formula, symmetry, case, method, remark, result
Ca8Hg6AlCd, Cmmm, -, BEEF-vdW, -, density of states within about 0.4 eV of the Fermi level 0.616 states/eV per atom
BeSe2, Pnnm, -, DFT (PBEsol), -, volume 17.2 Å³/atom
Al2Ge2O7, C2/m, at a pressure of 9 GPa, MACE-MPA-0+D3(BJ) (machine-learned potential), -, shear modulus (Hill average) 83.75 GPa; Young's modulus (Hill average) 221.2 GPa; Poisson's ratio (Hill average) 0.321; longitudinal speed of sound in a polycrystal 8.355 km/s; transverse speed of sound in a polycrystal 4.294 km/s; elastic Debye temperature 657.1 K
Zr2WTi2C5, R-3m, -, DFT (r2SCAN), -, volume 11.3 Å³/atom
Cs4Rb4ZnHgBi4, C2/m, at a pressure of 0.5 GPa, hybrid DFT (HSE06), -, longest distance from Cs to its first shell of neighbours 4.496 Å; change in volume -4.551 %
BaAu2Si, R3m, -, MACE-MPA-0 (machine-learned potential), without LO-TO splitting, highest zone-center phonon 211 cm-1
NaSnBr3, P1, Cm order with 14% unlike pairs, rev-vdW-DF2, -, density 4.171 g/cm³; mean distance to the nearest neighbour 2.918 Å
Ag2PdHg2Cl8, C2/m, -, rVV10, -, hole mass (harmonic mean over directions) 1.211 m_e